Computed values

| formula | functional | remark | thermodynamic threshold energy at 0 K [eV] |
|---|---|---|---|
| gas-phase dissociative electron attachment e⁻ + W(O)Me → WO + CH3⁻ | B2GP-PLYP-D3(BJ)//ωB97X-D3(BJ) | not checked against measurements; a ground state's spin is unsure | 2.68 |